Calculated properties

- Al2CS (R3m): GGA-PBEsol harmonic mean of the directional hole effective masses 0.483 m_e, G_VRH 59.65 GPa, Hill Young's modulus E_H 148.6 GPa, elastic modulus C11 224.0 GPa, elastic modulus C12 66.57 GPa
- NbCl2Br2 (Cm): r²SCAN (remark: doubtful) harmonic mean of the directional hole effective masses 8.065 m_e
- GeSi5N8 (Pm), +2.4% biaxial strain in the (010) plane: LAK (remark: doubtful) harmonic mean of the directional hole effective masses 6.293 m_e
- Zr3Si3N8 (R3), -3% biaxial strain in the (0001) plane: TPSS harmonic mean of the directional hole effective masses 1.666 m_e
- GeSb2S4 (R3m): r²SCAN (remark: doubtful: the gap is so narrow that the bands may be inverted) harmonic mean of the directional hole effective masses 0.417 m_e
- SnHfO4 (Pmn2_1), under an applied pressure of 2 GPa: GGA-PBE harmonic mean of the directional hole effective masses 1.716 m_e
- InAl3P4 (R3m), +1.5% biaxial strain in the (10-10) plane, other dimensions held: WC harmonic mean of the directional hole effective masses 0.333 m_e, strain energy per atom 5.772 meV per atom, average of the two in-plane principal stresses (tension taken as positive) 2.715 GPa
- Ge2SiN4 (Cc), under uniaxial strain of -3% in the [010] direction: LDA (remark: doubtful) harmonic mean of the directional hole effective masses 1.298 m_e